Calculated properties

Formula, System, Functional, Remark, Result
reaction Rh(hfac)(CO)2(g) + 5/4 N2H4(g) → Rh(s) + CF3CHO(g) + 2 HCN(g) + 3 CO(g) + 1/4 N2(g) + 3 HF(g), hfac: hexafluoroacetylacetonate, ωB97M(2) with measured sublimation enthalpies, the same calculation in ωB97M-V missed its lab check, enthalpy of reaction at 298 K 1.27 eV
glassy Ga2O3, "14 O atoms (those within 4 Å of the defect) at an O vacancy (charge +2; the missing O was bonded to 3 Ga; nearest metals Ga at 2.4 Å, Ga at 2.4 Å, Ga at 3.0 Å, Ga at 3.2 Å and Ga at 3.5 Å)", r2SCAN meta-GGA, "not checked against measurements; a learned potential made the glass; includes a lasting rearrangement of the glass; without the cell's charged background, about 0.2 eV higher per unit of positive charge", initial-state contribution to the mean oxygen 1s binding-energy shift from the same atoms in the absence of the defect 0.12 eV
Si (Fd-3m) with As on 0.463% of the Si sites (2.3×10²⁰ cm⁻³), "periodic array of neutral dopants, at the undoped r2SCAN lattice, no spin-orbit coupling", TASK on r²SCAN geometries, not checked against measurements, "root-mean-square matrix element for electron scattering by dopants, multiplied by the cell volume, at wavevector transfer 0.39 Å⁻¹ and 0.00 eV from the band edge 58 eV Å³"
non-crystalline Ga-Zn oxide of metal composition Ga:Zn = 2:1, "O atom (bonded to 1 Ga and 3 Zn at 1.80 to 2.11 Å), pristine, quenched model 2", HSE06 on r²SCAN geometries, such values missed their lab check; a learned potential made the glass, ¹⁷O quadrupolar coupling constant C_Q -5.21 MHz
gaseous Mo(OHCH2O)(OH)F2, -, PBE0-D3(BJ)//ωB97X-D3(BJ), "the singlet is spin-contaminated, so the true gap may be twice this", singlet energy relative to the triplet 36.1 kJ/mol
gas-phase electron-impact dissociative ionization e + NbOF → NbO⁺ + F + 2e, -, B2GP-PLYP-D3(BJ)//ωB97X-D3(BJ), not checked against measurements, thermochemical threshold at 0 K 12.90 eV
bare C54-TiSi2(001), "surface Ti atom (bonded to 6 Si, and to N of the adsorbate; 0.1 Å below the adsorbate-free surface's top heavy atom) beside intact adsorbed N2, coverage 0.64 per nm²", r²SCAN ΔSCF on r²SCAN+rVV10 geometries, "its lab check passed, but had no case like this; the thin slab distorts; the surface is metastable, as it has a lower form; its calibration, in a metal, may not carry over; a bond of the surface opens", "EB(Ti 2p3/2) (EF = 0, calibrated to one experimental line) 453.80 eV"
neutral aqueous hydrolysis of Ga(OH)2(H2O)–AsH2 (a cluster mimicking GaAs) at the Ga–As bond, "1 further explicit water, in pure water, hydrolysis", LC-ωPBE-D3(BJ)/SMD//B3LYP-D4, "this method missed its lab check; the change with temperature is unreliable; the metal has fewer neighbors than in many solids, so may react far more easily than its film; the metal may hold too few waters; ωB97M-V's barriers on metals are below measured ones", log10 of the reaction rate per bond in 1/s from the Eyring equation for pure water at 80 °C 1.5; log10 of the reaction rate per bond in 1/s from the Eyring equation for pure water at 160 °C 2.2
bare Mo(110), "reaction SiMe3(NMe2) → C5H14NSi* + H* (by C-H scission; SiMe3(NMe2) = (dimethylamino)trimethylsilane), 1.12 nm² cell, gas at 10 Pa", transition-state theory on optB88-vdW//r²SCAN+rVV10, r2SCAN+rVV10 missed its lab check on sticking probabilities, "Arrhenius activation energy at 250 °C, relative to the adsorbed state 0.36 eV; common logarithm of the forward reaction rate coefficient (per second, from the adsorbed state) at 250 °C 8.5; common logarithm of the rate coefficient for the reverse process (per second) at 250 °C 1.1; log10 of the reaction probability at 250 °C -0.1"
an extra Mg atom in amorphous MgSiO3, Fermi level at mid-gap, DD-PBE0 on r²SCAN geometries, not checked against measurements; a learned potential made the glass, q of the most stable charge state 2 e
"Pca2₁ ZrO2 with 3.12% Mg on cation sites, compensated by vacancies on 1.56% of O sites", "(001) film biaxially strained by 0%, one Zr31MgO63 SQS, P reversal in 32 f.u., lowest path found, path unconstrained", HSE06 on r²SCAN+rVV10 geometries, not checked against measurements; the path passes a structure below both polar states, "energy barrier to polarisation reversal, ΔEb 33.1 meV per formula unit"
amorphous SiO2 with 4.1 OH per nm², "C atom (in C12H33HfN4; bonded to 3 H and C; C-C 1.53 Å; one of 3 alike) of reacted Hf(NEtMe)4 (turned into C12H33HfN4 (with H from the slab, on O)), coverage 0.69 per nm²", PBEsol ΔSCF on r²SCAN+rVV10 geometries, "not checked against measurements; one small patch, and a learned potential made the glass; the surface is metastable, as it has a lower form; other products may be lower", C 1s CLS (ref.: C bonded to 3 H and 1 C in gaseous Hf(NMeEt)4) -0.59 eV